Relaxed structures from a DFT study of Mn on Ge's site in Ge4Se3S (P-1)

They can include metastable forms and reference structures, such as a clean host or a free molecule. Learned potentials proposed many of the starting structures, and made any amorphous part.

A periodic cell (Ge31MnS8Se24, charge +1, atomic moments summing to 3.8 μB), relaxed in r2SCAN+rVV10 with forces of up to 0.12 eV/Å left:
64
Lattice="-11.7588 0.0165 -0.0215 3.5389 -2.9523 -10.8487 -3.7098 -11.5476 0.0072" pbc="T T T"
Ge -1.09 -7.685 -9.55
Ge -5.874 -13.456 -9.506
Ge -11.719 -13.445 -9.496
Ge -3.461 -10.574 -9.485
Ge -6.957 -7.665 -9.499
Ge -9.299 -10.574 -9.424
Ge -4.511 -4.808 -9.407
Ge 1.368 -4.822 -9.441
Se -2.465 -13.829 -9.227
Se -5.969 -10.929 -9.2
Se -0.061 -10.932 -9.194
Se -9.451 -8.046 -9.214
Se -3.59 -8.04 -9.242
Se -1.154 -5.157 -9.242
Se -7.029 -5.144 -9.167
Se -8.361 -13.823 -9.141
S -8.867 -10.914 -7.053
S -3.008 -10.936 -7.107
S -9.974 -5.149 -7.083
Se -6.523 -8.006 -6.998
Se -0.658 -8.034 -7.024
S -4.047 -5.182 -7.035
Se -1.687 -2.26 -6.99
Se -7.619 -2.215 -6.993
Ge -2.904 -13.348 -6.761
Ge -0.632 -10.558 -6.734
Ge -6.475 -10.541 -6.703
Ge -9.901 -7.565 -6.705
Ge -3.997 -7.594 -6.728
Ge -7.597 -4.758 -6.669
Ge -1.651 -4.816 -6.737
Ge -8.813 -13.315 -6.643
Ge -2.018 -6.975 -4.151
Ge -3.019 -1.219 -4.222
Ge -4.3 -9.77 -4.129
Ge -10.257 -9.708 -4.129
Ge -7.925 -6.919 -4.128
Ge -5.458 -3.967 -4.144
Ge 0.402 -3.993 -4.129
Mn -9.091 -1.168 -4.055
Se -10.266 -12.218 -3.91
S -9.014 -3.601 -3.859
Se -4.109 -12.294 -3.821
S -1.937 -9.396 -3.754
S -7.87 -9.324 -3.815
Se -11.285 -6.512 -3.842
Se -5.41 -6.499 -3.847
S -3.056 -3.601 -3.823
Se -4.866 -9.38 -1.657
Se -2.482 -6.473 -1.66
Se -6.009 -3.566 -1.673
Se -3.513 -0.711 -1.722
Se -10.773 -9.361 -1.602
Se -8.362 -6.455 -1.618
Se -11.859 -3.578 -1.637
Se -9.442 -0.639 -1.579
Ge -7.389 -9.726 -1.464
Ge -8.536 -3.921 -1.494
Ge -13.284 -9.675 -1.379
Ge -2.62 -3.924 -1.437
Ge -6.04 -1.033 -1.448
Ge -10.854 -6.837 -1.338
Ge -4.975 -6.847 -1.345
Ge -0.166 -1.062 -1.292

A periodic cell (Ge31MnS8Se24, charge +1, net moment 4 μB), relaxed in HSE06:
64
Lattice="-11.7588 0.0165 -0.0215 3.5389 -2.9523 -10.8487 -3.7098 -11.5476 0.0072" pbc="T T T"
Ge -11.791 -13.391 -9.492
Ge -5.905 -13.409 -9.494
Ge -3.504 -10.527 -9.478
Ge -1.104 -7.667 -9.503
Ge -6.973 -7.625 -9.521
Ge -9.34 -10.554 -9.426
Ge -4.516 -4.779 -9.397
Ge 1.359 -4.803 -9.418
Se -8.397 -13.794 -9.194
Se -2.512 -13.803 -9.172
Se -6.016 -10.885 -9.213
Se -9.471 -8.018 -9.239
Se -3.611 -7.999 -9.217
Se -7.038 -5.096 -9.222
Se -1.159 -5.138 -9.205
Se -0.113 -10.891 -9.146
S -8.892 -10.892 -7.063
S -3.083 -10.877 -7.103
S -9.955 -5.161 -7.077
Se -6.567 -7.956 -7.018
Se -0.689 -8.012 -6.985
S -4.067 -5.137 -7.044
Se -7.615 -2.222 -6.952
Se -1.743 -2.208 -6.982
Ge -8.789 -13.292 -6.685
Ge -2.983 -13.262 -6.729
Ge -6.51 -10.497 -6.721
Ge -0.72 -10.519 -6.704
Ge -9.907 -7.574 -6.734
Ge -4.038 -7.546 -6.717
Ge -7.581 -4.802 -6.712
Ge -1.679 -4.766 -6.72
Mn -8.665 -1.446 -4.505
Ge -10.165 -9.728 -4.152
Ge -11.306 -4.013 -4.18
Ge -4.407 -9.692 -4.072
Ge -7.914 -6.917 -4.097
Ge -2.072 -6.893 -4.107
Ge -5.436 -3.938 -4.093
Ge -3.139 -1.113 -4.07
Se -9.999 -12.24 -3.884
Se -4.322 -12.242 -3.863
Se -11.303 -6.533 -3.851
S -8.936 -3.775 -3.877
S -7.81 -9.326 -3.763
S -2.025 -9.288 -3.801
Se -5.398 -6.484 -3.82
S -3.067 -3.529 -3.774
Se -9.403 -0.682 -2.059
Se -10.772 -9.377 -1.667
Se -11.824 -3.57 -1.692
Se -4.879 -9.345 -1.577
Se -8.365 -6.475 -1.601
Se -2.48 -6.439 -1.615
Se -5.985 -3.575 -1.62
Se -3.515 -0.69 -1.571
Ge -13.267 -9.782 -1.517
Ge -8.522 -3.925 -1.499
Ge -7.396 -9.695 -1.392
Ge -10.868 -6.854 -1.354
Ge -2.591 -3.894 -1.413
Ge -0.058 -1.064 -1.432
Ge -6.048 -1.048 -1.378
Ge -4.979 -6.807 -1.316

A periodic cell (Ge31MnS8Se24, net moment 5 μB), relaxed in HSE06:
64
Lattice="-11.7588 0.0165 -0.0215 3.5389 -2.9523 -10.8487 -3.7098 -11.5476 0.0072" pbc="T T T"
Ge -11.767 -13.403 -9.48
Ge -5.885 -13.407 -9.507
Ge -3.495 -10.52 -9.497
Ge -1.097 -7.667 -9.508
Ge -6.973 -7.622 -9.543
Ge -9.335 -10.552 -9.433
Ge -4.516 -4.767 -9.428
Ge 1.365 -4.808 -9.419
Se -8.374 -13.787 -9.177
Se -6.001 -10.885 -9.22
Se -9.468 -8.019 -9.224
Se -3.601 -7.998 -9.222
Se -7.04 -5.093 -9.22
Se -1.15 -5.143 -9.197
Se -2.489 -13.811 -9.149
Se -0.102 -10.901 -9.128
S -8.874 -10.889 -7.067
S -3.078 -10.87 -7.119
S -9.95 -5.168 -7.078
S -4.055 -5.131 -7.066
Se -6.554 -7.957 -7.036
Se -0.681 -8.018 -6.985
Se -7.604 -2.227 -6.957
Se -1.713 -2.205 -6.987
Ge -8.788 -13.284 -6.664
Ge -2.963 -13.248 -6.713
Ge -6.495 -10.494 -6.724
Ge -0.719 -10.521 -6.694
Ge -9.896 -7.575 -6.718
Ge -4.033 -7.536 -6.716
Ge -7.573 -4.796 -6.713
Ge -1.672 -4.764 -6.71
Mn -8.755 -1.399 -4.475
Ge -11.319 -4.014 -4.157
Ge -10.184 -9.737 -4.139
Ge -4.39 -9.712 -4.07
Ge -7.921 -6.923 -4.11
Ge -2.07 -6.92 -4.105
Ge -5.444 -3.935 -4.111
Ge -3.122 -1.119 -4.117
Se -10.047 -12.241 -3.916
S -8.955 -3.755 -3.888
Se -4.31 -12.252 -3.821
S -7.819 -9.324 -3.778
S -2.015 -9.308 -3.767
Se -11.309 -6.536 -3.838
Se -5.404 -6.483 -3.835
S -3.072 -3.54 -3.776
Se -9.417 -0.696 -1.979
Se -10.759 -9.389 -1.66
Se -11.842 -3.579 -1.677
Se -6.002 -3.566 -1.653
Se -4.893 -9.336 -1.589
Se -8.363 -6.472 -1.622
Se -2.496 -6.435 -1.619
Se -3.535 -0.681 -1.625
Ge -13.267 -9.792 -1.46
Ge -8.537 -3.916 -1.513
Ge -7.406 -9.696 -1.411
Ge -2.607 -3.895 -1.42
Ge -0.074 -1.067 -1.366
Ge -6.066 -1.029 -1.416
Ge -10.86 -6.867 -1.342
Ge -4.991 -6.804 -1.338

A periodic cell (Ge31MnS8Se24, charge -1, net moment 4 μB), relaxed in HSE06:
64
Lattice="-11.7588 0.0165 -0.0215 3.5389 -2.9523 -10.8487 -3.7098 -11.5476 0.0072" pbc="T T T"
Ge -5.853 -13.454 -9.463
Ge -11.771 -13.408 -9.494
Ge -3.475 -10.531 -9.452
Ge -6.98 -7.672 -9.54
Ge -9.379 -10.576 -9.397
Ge -1.067 -7.631 -9.44
Ge -4.522 -4.8 -9.447
Ge 1.35 -4.724 -9.388
Se -8.378 -13.812 -9.257
Se -5.984 -10.906 -9.239
Se -9.477 -8.039 -9.212
Se -3.586 -7.995 -9.223
Se -7.044 -5.142 -9.248
Se -1.165 -5.086 -9.199
Se -2.47 -13.752 -9.036
Se -0.123 -10.939 -9.008
S -8.836 -10.956 -7.064
S -9.942 -5.149 -7.068
S -4.091 -5.141 -7.082
S -3.13 -10.814 -7.045
Se -6.545 -7.997 -7.043
Se -0.687 -7.959 -6.954
Se -7.515 -2.301 -7.008
Se -1.81 -2.187 -6.974
Ge -6.47 -10.541 -6.752
Ge -4.961 -1.83 -6.751
Ge -9.943 -7.553 -6.712
Ge -4.032 -7.542 -6.734
Ge -7.546 -4.834 -6.742
Ge -1.71 -4.713 -6.717
Ge -2.869 -13.128 -6.528
Ge -0.812 -10.627 -6.533
Mn -8.725 -1.383 -4.634
Ge -10.163 -9.749 -4.161
Ge -11.305 -4.009 -4.195
Ge -6.855 -12.653 -4.12
Ge -4.41 -9.695 -4.08
Ge -7.923 -6.921 -4.118
Ge -2.07 -6.908 -4.135
Ge -5.457 -3.928 -4.11
Se -10.029 -12.244 -3.916
Se -11.309 -6.533 -3.851
S -8.949 -3.74 -3.916
Se -4.329 -12.234 -3.841
S -7.803 -9.321 -3.77
S -2.026 -9.297 -3.802
Se -5.411 -6.474 -3.82
S -3.089 -3.526 -3.772
Se -9.409 -0.695 -2.046
Se -10.759 -9.392 -1.687
Se -11.839 -3.573 -1.705
Se -6.016 -3.556 -1.657
Se -4.889 -9.33 -1.584
Se -8.376 -6.458 -1.629
Se -2.497 -6.428 -1.625
Se -3.544 -0.668 -1.625
Ge -13.266 -9.808 -1.49
Ge -8.554 -3.894 -1.545
Ge -7.407 -9.689 -1.4
Ge -10.87 -6.871 -1.356
Ge -2.601 -3.889 -1.418
Ge -0.05 -1.06 -1.39
Ge -6.086 -1.015 -1.42
Ge -4.987 -6.798 -1.324

A periodic cell (Ge31MnS8Se24, charge -1, net moment 6 μB), relaxed in HSE06:
64
Lattice="-11.7588 0.0165 -0.0215 3.5389 -2.9523 -10.8487 -3.7098 -11.5476 0.0072" pbc="T T T"
Ge -11.759 -13.414 -9.498
Ge -5.86 -13.449 -9.494
Ge -3.464 -10.536 -9.474
Ge -6.988 -7.671 -9.546
Ge -1.083 -7.622 -9.467
Ge -4.532 -4.807 -9.477
Ge -9.362 -10.583 -9.417
Ge 1.35 -4.744 -9.417
Se -8.379 -13.822 -9.256
Se -7.051 -5.141 -9.252
Se -5.97 -10.902 -9.241
Se -9.478 -8.048 -9.208
Se -3.592 -8.006 -9.221
Se -1.173 -5.083 -9.205
Se -2.478 -13.774 -9.105
Se -0.1 -10.933 -9.064
S -8.832 -10.958 -7.076
S -3.062 -10.855 -7.072
S -9.945 -5.133 -7.086
S -4.095 -5.138 -7.096
Se -6.551 -8.004 -7.049
Se -0.689 -7.947 -6.974
Se -7.55 -2.278 -7.013
Se -1.796 -2.189 -6.992
Ge -6.468 -10.545 -6.75
Ge -7.547 -4.808 -6.753
Ge -4.998 -1.831 -6.757
Ge -9.933 -7.529 -6.713
Ge -4.044 -7.54 -6.733
Ge -1.718 -4.734 -6.719
Ge -2.933 -13.198 -6.582
Ge -0.74 -10.559 -6.567
Mn -8.861 -1.278 -4.507
Ge -11.296 -3.997 -4.16
Ge -10.177 -9.761 -4.143
Ge -4.383 -9.709 -4.11
Ge -7.925 -6.922 -4.111
Ge -2.061 -6.927 -4.126
Ge -5.458 -3.921 -4.112
Ge -3.128 -1.121 -4.13
Se -10.075 -12.256 -3.897
S -8.944 -3.698 -3.882
Se -4.3 -12.251 -3.838
S -7.818 -9.328 -3.768
S -2.006 -9.318 -3.799
Se -11.301 -6.524 -3.842
Se -5.411 -6.473 -3.827
S -3.08 -3.537 -3.777
Se -9.42 -0.678 -1.866
Se -10.753 -9.386 -1.667
Se -11.84 -3.579 -1.68
Se -6.004 -3.567 -1.651
Se -4.872 -9.345 -1.616
Se -8.367 -6.459 -1.625
Se -2.493 -6.43 -1.628
Se -3.527 -0.671 -1.634
Ge -8.544 -3.895 -1.529
Ge -13.269 -9.767 -1.445
Ge -7.389 -9.695 -1.4
Ge -2.604 -3.893 -1.418
Ge -0.086 -1.061 -1.351
Ge -6.062 -1.024 -1.414
Ge -10.859 -6.866 -1.342
Ge -4.981 -6.815 -1.333

A periodic cell (Ge31MnS8Se24, charge +3), relaxed in HSE06:
64
Lattice="-11.7588 0.0165 -0.0215 3.5389 -2.9523 -10.8487 -3.7098 -11.5476 0.0072" pbc="T T T"
Ge -6.992 -7.648 -9.576
Ge -5.893 -13.471 -9.469
Ge -11.776 -13.414 -9.545
Ge -3.455 -10.591 -9.45
Ge -9.364 -10.543 -9.513
Ge -1.11 -7.674 -9.468
Ge -4.501 -4.813 -9.37
Ge 1.322 -4.828 -9.403
Se -2.529 -13.845 -9.267
Se -0.119 -10.896 -9.291
Se -3.6 -8.06 -9.258
Se -9.496 -8.02 -9.292
Se -5.947 -10.955 -9.205
Se -7.045 -5.134 -9.223
Se -8.365 -13.829 -9.113
Se -1.187 -5.164 -9.147
S -2.975 -10.99 -7.112
S -8.891 -10.886 -7.141
Se -6.551 -8.006 -7.076
S -9.974 -5.128 -7.094
Se -0.685 -8.04 -6.974
S -4.093 -5.18 -7.03
Se -1.721 -2.292 -6.98
Se -7.66 -2.19 -7.048
Ge -12.342 -10.578 -6.82
Ge -9.915 -7.55 -6.76
Ge 0.814 -1.865 -6.799
Ge -8.891 -13.252 -6.668
Ge -6.52 -10.525 -6.718
Ge -4.039 -7.616 -6.741
Ge -1.738 -4.821 -6.668
Ge -7.593 -4.731 -6.748
Ge -1.831 -6.792 -4.32
Ge -2.983 -1.343 -4.284
Ge -4.165 -9.868 -4.17
Ge -7.912 -6.918 -4.223
Ge -5.466 -3.979 -4.173
Ge -10.325 -9.578 -4.132
Ge 0.394 -3.731 -4.09
Se -5.418 -6.516 -3.855
Se -11.191 -6.317 -3.908
Se -10.671 -12.07 -3.829
S -1.761 -9.905 -3.791
S -7.906 -9.312 -3.822
S -3.068 -3.669 -3.769
S -9.116 -2.997 -3.78
Se -4.012 -12.354 -3.691
Mn -13.119 -12.233 -3.616
Se -2.397 -6.571 -1.762
Se -3.622 -0.705 -1.823
Se -4.822 -9.429 -1.712
Se -8.379 -6.282 -1.749
Se -6.041 -3.491 -1.707
Se -10.722 -9.231 -1.624
Se -11.855 -3.587 -1.575
Ge -7.355 -9.736 -1.511
Ge -8.541 -3.766 -1.535
Ge -6.111 -0.987 -1.483
Ge -13.202 -9.643 -1.433
Ge -4.909 -6.911 -1.388
Ge -10.849 -6.695 -1.394
Ge -2.588 -4.054 -1.345
Se -9.395 -0.666 -1.347
Ge -0.174 -1.108 -1.11

A periodic cell (Ge31MnS8Se24, charge +3, net moment 4 μB), relaxed in HSE06:
64
Lattice="-11.7588 0.0165 -0.0215 3.5389 -2.9523 -10.8487 -3.7098 -11.5476 0.0072" pbc="T T T"
Ge -11.768 -13.414 -9.463
Ge -5.923 -13.419 -9.524
Ge -3.509 -10.532 -9.503
Ge -1.12 -7.671 -9.525
Ge -7.002 -7.627 -9.539
Ge -9.331 -10.562 -9.415
Ge -4.557 -4.785 -9.428
Ge 1.355 -4.813 -9.416
Se -8.415 -13.799 -9.193
Se -2.494 -13.823 -9.169
Se -6.01 -10.9 -9.21
Se -9.484 -8.03 -9.216
Se -3.617 -8.013 -9.225
Se -1.162 -5.157 -9.203
Se -7.071 -5.104 -9.207
Se -0.091 -10.916 -9.144
S -8.884 -10.907 -7.054
S -3.076 -10.899 -7.137
S -9.977 -5.156 -7.075
S -4.082 -5.157 -7.063
Se -6.564 -7.976 -7.034
Se -0.692 -8.021 -7.019
Se -7.613 -2.223 -6.951
Se -1.742 -2.236 -7.017
Ge -8.786 -13.308 -6.686
Ge -2.986 -13.278 -6.73
Ge -6.508 -10.513 -6.715
Ge -0.72 -10.531 -6.704
Ge -9.929 -7.566 -6.706
Ge -4.052 -7.558 -6.726
Ge -7.608 -4.804 -6.69
Ge -1.705 -4.793 -6.718
Mn -8.726 -1.375 -4.469
Ge -10.153 -9.702 -4.168
Ge -11.307 -3.988 -4.198
Ge -6.868 -12.63 -4.056
Ge -4.41 -9.666 -4.074
Ge -7.909 -6.891 -4.094
Ge -2.073 -6.895 -4.119
Ge -5.454 -3.898 -4.093
Se -10.038 -12.207 -3.861
Se -4.339 -12.218 -3.87
Se -11.312 -6.515 -3.861
S -8.952 -3.728 -3.871
S -2.032 -9.284 -3.804
Se -5.401 -6.445 -3.802
S -3.091 -3.488 -3.777
S -7.805 -9.294 -3.748
Se -9.434 -0.642 -2
Se -10.775 -9.347 -1.676
Se -11.841 -3.543 -1.704
Se -4.863 -9.332 -1.576
Se -8.369 -6.447 -1.597
Se -2.469 -6.415 -1.633
Se -6.009 -3.55 -1.617
Se -3.534 -0.669 -1.563
Ge -13.273 -9.735 -1.503
Ge -8.54 -3.9 -1.504
Ge -7.381 -9.677 -1.376
Ge -10.865 -6.834 -1.371
Ge -2.591 -3.872 -1.417
Ge -6.062 -1.024 -1.373
Ge -0.097 -1.034 -1.429
Ge -4.955 -6.795 -1.307

A periodic cell (Ge31MnS8Se24, charge +3, net moment 4 μB), relaxed in HSE06:
64
Lattice="-11.7588 0.0165 -0.0215 3.5389 -2.9523 -10.8487 -3.7098 -11.5476 0.0072" pbc="T T T"
Ge -5.934 -13.403 -9.566
Ge -11.775 -13.415 -9.456
Ge -3.519 -10.524 -9.518
Ge -1.123 -7.67 -9.504
Ge -7.014 -7.624 -9.534
Ge -9.348 -10.561 -9.409
Ge -4.559 -4.784 -9.438
Ge 1.357 -4.822 -9.393
Se -8.424 -13.793 -9.222
Se -2.492 -13.831 -9.165
Se -6.023 -10.889 -9.244
Se -9.501 -8.026 -9.218
Se -3.626 -8.005 -9.242
Se -1.162 -5.156 -9.2
Se -7.079 -5.096 -9.22
Se -0.104 -10.917 -9.128
S -3.098 -10.884 -7.141
S -9.975 -5.159 -7.057
S -4.094 -5.141 -7.071
S -8.875 -10.911 -7.049
Se -6.571 -7.979 -7.025
Se -0.704 -8.027 -6.994
Se -1.751 -2.228 -7.043
Se -7.607 -2.229 -6.94
Ge -8.775 -13.316 -6.71
Ge -3.002 -13.263 -6.729
Ge -6.496 -10.521 -6.739
Ge -0.748 -10.54 -6.689
Ge -9.929 -7.57 -6.705
Ge -4.054 -7.547 -6.741
Ge -7.591 -4.808 -6.694
Ge -1.716 -4.773 -6.717
Mn -8.682 -1.4 -4.483
Ge -10.126 -9.721 -4.156
Ge -11.297 -4.004 -4.196
Ge -4.401 -9.677 -4.066
Ge -7.882 -6.921 -4.088
Ge -2.059 -6.898 -4.12
Ge -5.433 -3.912 -4.08
Ge -3.147 -1.094 -4.052
Se -10.006 -12.231 -3.853
Se -4.327 -12.23 -3.873
Se -11.292 -6.53 -3.864
S -8.93 -3.744 -3.875
S -2.019 -9.292 -3.805
Se -5.371 -6.466 -3.805
S -3.064 -3.504 -3.781
S -7.773 -9.329 -3.74
Se -9.409 -0.661 -2.008
Se -10.758 -9.364 -1.668
Se -11.82 -3.556 -1.695
Se -4.841 -9.354 -1.554
Se -8.35 -6.469 -1.596
Se -2.447 -6.424 -1.619
Se -5.976 -3.58 -1.6
Ge -13.259 -9.754 -1.509
Ge -8.518 -3.923 -1.502
Se -3.504 -0.691 -1.549
Ge -7.36 -9.698 -1.37
Ge -10.852 -6.85 -1.37
Ge -2.57 -3.882 -1.417
Ge -6.031 -1.054 -1.354
Ge -0.076 -1.051 -1.435
Ge -4.933 -6.807 -1.308

A periodic cell (Ge31MnS8Se24, charge +1, net moment 4 μB), relaxed in DD-RSH-CAM:
64
Lattice="-11.7588 0.0165 -0.0215 3.5389 -2.9523 -10.8487 -3.7098 -11.5476 0.0072" pbc="T T T"
Ge -11.784 -13.396 -9.516
Ge -5.902 -13.412 -9.512
Ge -3.513 -10.524 -9.496
Ge -1.117 -7.668 -9.522
Ge -6.979 -7.631 -9.535
Ge -9.337 -10.558 -9.432
Ge -4.511 -4.79 -9.413
Ge 1.358 -4.81 -9.427
Se -8.395 -13.801 -9.193
Se -2.51 -13.806 -9.177
Se -6.027 -10.884 -9.216
Se -0.112 -10.892 -9.15
Se -9.48 -8.023 -9.235
Se -3.628 -7.996 -9.222
Se -7.041 -5.101 -9.233
Se -1.165 -5.141 -9.202
S -8.891 -10.887 -7.062
S -3.093 -10.871 -7.115
S -9.957 -5.152 -7.076
Se -6.57 -7.956 -7.021
Se -0.69 -8.019 -6.99
S -4.072 -5.126 -7.041
Se -7.604 -2.228 -6.976
Se -1.732 -2.202 -6.982
Ge -8.788 -13.291 -6.683
Ge -2.976 -13.257 -6.733
Ge -6.509 -10.501 -6.708
Ge -0.73 -10.525 -6.706
Ge -9.902 -7.566 -6.717
Ge -4.041 -7.538 -6.708
Ge -7.576 -4.802 -6.713
Ge -1.682 -4.768 -6.706
Mn -8.746 -1.381 -4.527
Ge -10.158 -9.742 -4.153
Ge -11.294 -4.019 -4.186
Ge -4.398 -9.696 -4.077
Ge -7.909 -6.92 -4.102
Ge -2.07 -6.916 -4.12
Ge -5.443 -3.926 -4.1
Ge -3.135 -1.118 -4.088
Se -10.017 -12.253 -3.885
S -8.931 -3.767 -3.881
Se -4.302 -12.244 -3.845
S -7.802 -9.329 -3.763
S -2.019 -9.309 -3.788
Se -11.305 -6.544 -3.849
Se -5.392 -6.478 -3.819
S -3.071 -3.536 -3.78
Se -9.413 -0.669 -1.978
Se -10.76 -9.383 -1.656
Se -11.822 -3.574 -1.688
Se -4.863 -9.342 -1.574
Se -8.353 -6.475 -1.596
Se -2.472 -6.433 -1.623
Se -5.986 -3.582 -1.618
Se -3.498 -0.685 -1.579
Ge -13.268 -9.763 -1.479
Ge -8.53 -3.925 -1.503
Ge -7.387 -9.69 -1.384
Ge -2.59 -3.886 -1.413
Ge -0.074 -1.062 -1.389
Ge -6.035 -1.047 -1.377
Ge -10.858 -6.862 -1.346
Ge -4.972 -6.801 -1.309

A periodic cell (Ge31MnS8Se24, net moment 5 μB), relaxed in DD-RSH-CAM:
64
Lattice="-11.7588 0.0165 -0.0215 3.5389 -2.9523 -10.8487 -3.7098 -11.5476 0.0072" pbc="T T T"
Ge -6.974 -7.624 -9.556
Ge -11.767 -13.405 -9.504
Ge -5.887 -13.408 -9.522
Ge -3.497 -10.519 -9.508
Ge -1.099 -7.666 -9.52
Ge -9.33 -10.553 -9.438
Ge -4.513 -4.769 -9.434
Ge 1.367 -4.814 -9.423
Se -8.377 -13.786 -9.179
Se -2.493 -13.813 -9.16
Se -6.005 -10.884 -9.223
Se -9.471 -8.018 -9.225
Se -3.605 -7.994 -9.223
Se -7.042 -5.094 -9.224
Se -1.152 -5.14 -9.199
Se -0.102 -10.898 -9.136
S -8.874 -10.887 -7.064
S -3.085 -10.867 -7.123
S -9.95 -5.168 -7.073
S -4.055 -5.13 -7.061
Se -6.558 -7.954 -7.036
Se -0.686 -8.018 -6.985
Se -7.597 -2.232 -6.977
Se -1.717 -2.203 -6.988
Ge -8.785 -13.283 -6.655
Ge -2.97 -13.247 -6.721
Ge -6.496 -10.494 -6.714
Ge -0.724 -10.518 -6.699
Ge -9.896 -7.574 -6.707
Ge -4.034 -7.534 -6.705
Ge -7.57 -4.799 -6.707
Ge -1.672 -4.765 -6.699
Mn -8.789 -1.368 -4.49
Ge -11.315 -4.02 -4.162
Ge -10.177 -9.74 -4.145
Ge -4.388 -9.713 -4.077
Ge -7.921 -6.919 -4.12
Ge -2.071 -6.925 -4.115
Ge -5.443 -3.934 -4.119
Ge -3.119 -1.12 -4.128
Se -10.032 -12.243 -3.913
S -8.954 -3.767 -3.887
Se -4.298 -12.256 -3.814
S -7.813 -9.319 -3.781
S -2.013 -9.314 -3.765
Se -11.309 -6.543 -3.837
Se -5.4 -6.484 -3.837
S -3.07 -3.541 -3.78
Se -9.418 -0.69 -1.927
Se -10.757 -9.391 -1.656
Se -11.843 -3.581 -1.674
Se -6.001 -3.568 -1.65
Se -4.893 -9.336 -1.586
Se -8.357 -6.482 -1.618
Se -2.494 -6.434 -1.619
Se -3.523 -0.684 -1.622
Ge -8.54 -3.922 -1.508
Ge -13.27 -9.778 -1.443
Ge -7.408 -9.697 -1.407
Ge -2.611 -3.892 -1.415
Ge -6.056 -1.028 -1.405
Ge -10.858 -6.867 -1.33
Ge -4.991 -6.801 -1.329
Ge -0.081 -1.068 -1.344

A periodic cell (Ge31MnS8Se24, charge -1, net moment 4 μB), relaxed in DD-RSH-CAM:
64
Lattice="-11.7588 0.0165 -0.0215 3.5389 -2.9523 -10.8487 -3.7098 -11.5476 0.0072" pbc="T T T"
Ge -6.987 -7.675 -9.558
Ge -5.859 -13.451 -9.487
Ge -11.766 -13.412 -9.509
Ge -3.487 -10.522 -9.482
Ge -1.081 -7.624 -9.466
Ge -4.52 -4.807 -9.464
Ge -9.374 -10.582 -9.408
Ge 1.351 -4.738 -9.403
Se -8.386 -13.816 -9.256
Se -7.047 -5.144 -9.252
Se -5.996 -10.902 -9.247
Se -9.487 -8.045 -9.208
Se -3.6 -7.986 -9.227
Se -1.172 -5.08 -9.201
Se -2.483 -13.758 -9.077
Se -0.125 -10.932 -9.033
S -8.841 -10.951 -7.064
S -3.121 -10.821 -7.071
S -9.943 -5.134 -7.071
S -4.089 -5.13 -7.082
Se -6.553 -7.995 -7.05
Se -0.696 -7.955 -6.968
Se -7.524 -2.294 -7.008
Se -1.799 -2.174 -6.98
Ge -6.474 -10.541 -6.744
Ge -9.941 -7.537 -6.699
Ge -4.039 -7.537 -6.725
Ge -7.541 -4.827 -6.738
Ge -1.709 -4.718 -6.705
Ge -4.968 -1.827 -6.748
Ge -2.898 -13.148 -6.568
Ge -0.802 -10.605 -6.552
Mn -8.771 -1.34 -4.581
Ge -10.161 -9.754 -4.161
Ge -11.301 -4.015 -4.188
Ge -4.405 -9.7 -4.101
Ge -7.922 -6.92 -4.128
Ge -2.069 -6.928 -4.144
Ge -5.459 -3.923 -4.123
Ge -3.133 -1.118 -4.14
Se -10.026 -12.252 -3.905
S -8.946 -3.746 -3.903
Se -4.302 -12.244 -3.832
S -7.804 -9.322 -3.771
S -2.025 -9.317 -3.799
Se -11.31 -6.54 -3.843
Se -5.407 -6.473 -3.82
S -3.088 -3.54 -3.775
Se -9.405 -0.688 -1.945
Se -10.75 -9.391 -1.675
Se -11.838 -3.579 -1.691
Se -6.007 -3.566 -1.654
Se -4.873 -9.333 -1.593
Se -8.366 -6.468 -1.624
Se -2.494 -6.428 -1.628
Se -3.511 -0.67 -1.623
Ge -13.265 -9.779 -1.461
Ge -8.551 -3.905 -1.532
Ge -7.396 -9.689 -1.393
Ge -2.606 -3.887 -1.409
Ge -0.066 -1.062 -1.353
Ge -6.055 -1.021 -1.404
Ge -10.864 -6.87 -1.335
Ge -4.986 -6.8 -1.314

A periodic cell (Ge31MnS8Se24, charge -1, net moment 6 μB), relaxed in DD-RSH-CAM:
64
Lattice="-11.7588 0.0165 -0.0215 3.5389 -2.9523 -10.8487 -3.7098 -11.5476 0.0072" pbc="T T T"
Ge -6.994 -7.669 -9.559
Ge -11.756 -13.418 -9.525
Ge -5.871 -13.444 -9.514
Ge -3.469 -10.533 -9.49
Ge -1.096 -7.624 -9.492
Ge -4.535 -4.798 -9.48
Ge -9.354 -10.576 -9.429
Ge 1.35 -4.761 -9.432
Se -8.386 -13.81 -9.243
Se -5.977 -10.9 -9.239
Se -9.487 -8.039 -9.211
Se -3.604 -8.002 -9.222
Se -7.058 -5.138 -9.243
Se -1.178 -5.088 -9.209
Se -2.484 -13.783 -9.144
Se -0.099 -10.928 -9.096
S -8.846 -10.948 -7.071
S -3.055 -10.872 -7.086
S -9.953 -5.131 -7.085
S -4.091 -5.136 -7.09
Se -6.559 -7.987 -7.047
Se -0.699 -7.951 -6.983
Se -7.57 -2.256 -7.016
Se -1.783 -2.178 -6.996
Ge -8.732 -13.363 -6.727
Ge -6.479 -10.531 -6.74
Ge -9.935 -7.527 -6.7
Ge -4.046 -7.539 -6.717
Ge -7.558 -4.793 -6.736
Ge -1.715 -4.734 -6.711
Ge -2.94 -13.229 -6.617
Ge -0.727 -10.545 -6.592
Mn -8.908 -1.234 -4.468
Ge -11.292 -4.006 -4.163
Ge -10.165 -9.767 -4.143
Ge -4.371 -9.722 -4.125
Ge -7.926 -6.923 -4.123
Ge -2.056 -6.939 -4.139
Ge -5.456 -3.928 -4.122
Ge -3.117 -1.125 -4.144
Se -10.066 -12.264 -3.888
S -8.946 -3.702 -3.874
Se -4.276 -12.265 -3.834
S -7.808 -9.324 -3.77
S -1.995 -9.331 -3.795
Se -11.299 -6.537 -3.84
Se -5.409 -6.485 -3.83
S -3.078 -3.541 -3.785
Se -9.418 -0.675 -1.798
Se -10.748 -9.386 -1.658
Se -11.837 -3.579 -1.673
Se -4.865 -9.342 -1.624
Se -8.353 -6.465 -1.62
Se -2.484 -6.436 -1.628
Se -5.996 -3.57 -1.649
Se -3.511 -0.684 -1.632
Ge -8.541 -3.901 -1.52
Ge -13.269 -9.752 -1.423
Ge -7.384 -9.702 -1.394
Ge -2.605 -3.897 -1.416
Ge -6.045 -1.026 -1.397
Ge -10.848 -6.866 -1.326
Ge -4.975 -6.812 -1.323
Ge -0.097 -1.06 -1.324
